Computed values

crystal & system & method & remark & height h above the top non-H atom of the adsorbate-free slab [angstrom] \\
\hline
bare Pd(111) & F atom (in F5W; bonded to W; F-W 1.87 Å) of the adsorbed product of the step WF6 → WF5* + F*, coverage 0.95 per nm² & r2SCAN+rVV10 & the product may have lower forms & 4.1 \\
hydroxylated α-cristobalite SiO$_2$(101) (single silanols, 4.9 OH/nm²) & C atom (bonded to H, 2 C and La; one of 12 alike) of intact adsorbed La(iPrCp)3, coverage 0.61 × 10¹⁴ cm⁻² & r2SCAN+rVV10 & - & 3.2 \\
bare (111)-oriented rhodium surface & F atom (in F5W; bonded to W; F-W 1.85 Å; one of 2 alike) of the adsorbed product of the step WF6 → WF5* + F*, coverage 1.01 × 10¹⁴ cm⁻² & r2SCAN+rVV10 & the product may have lower forms & 3.0 \\
surface-hydroxylated (0001) α-Al$_2$O$_3$ (areal density of bridging OH = 15.3 nm⁻²) & C atom (in C4FeO4; bonded to O and Fe; C-O 1.15 Å, C-Fe 1.75 Å; one of 2 alike) of the adsorbed product of the step Fe(CO)5 → Fe(CO)4* + CO, coverage 0.73 × 10¹⁴ cm⁻² & r2SCAN+rVV10 & the product may have lower forms & 3.1 \\
clean m-HfO$_2$($\bar{1}$11) & Zr atom (bonded to 3 N and 5 C, and to 2 O of the surface) of intact adsorbed ZrCp(NMe2)3, coverage 0.76 × 10¹⁴ cm⁻² & r2SCAN+rVV10 & - & 1.8 \\
hydroxylated anatase TiO2(001), with 4.7 terminal OH per nm² & Xe atom (no bond to the surface) of reacted XeF2 (split into Xe (with no bond to the surface) and 2 × F (on Ti)), coverage 0.78 per nm² & r2SCAN+rVV10 & the real surface's full reconstruction is left out; other products may be lower & 2.1 \\
Si(100)-(2×1):F with F–Si–Si–F dimers & N atom (bonded to 2 C and Hf; N-C 1.45 Å, N-Hf 2.06 Å) of intact adsorbed HfCp(NMe2)3, coverage 0.85 × 10¹⁴ cm⁻² & r2SCAN+rVV10 & partly dissociated, with a bond stretched by over 18%; at best metastable, as a reacted form is lower & 3.2 \\
bare β-Si3N4(0001) & O atom (bonded to C; O-C 1.14 Å; one of 3 alike) of intact adsorbed Mo(CO)6, coverage 0.67 per nm² & r2SCAN+rVV10 & the surface is metastable, as it has a lower form; at best metastable, as a reacted form is lower & 4.0 \\